DFT results

TaNbCN [P3m1], biaxially strained by +1% in the (0001) plane
functional: MS2
calculated band gap: 0.00 eV

ordered MoS0.5Se1.5, nanosheet, uniaxial strain of +1.5% parallel to the shortest primitive vector
functional: HSE06@PBE
calculated band gap: 2.08 eV